Calculated properties

Cu5InF8 (C2/m) / DFT-HSE06 / average of the 6 shortest interatomic distances from the Cu site 2.499 Å
lead copper tungsten oxide (Pb2CuWO6) (C2/m, No. 12) / DFT-r2SCAN / average of the 6 shortest interatomic distances from the Cu site 2.119 Å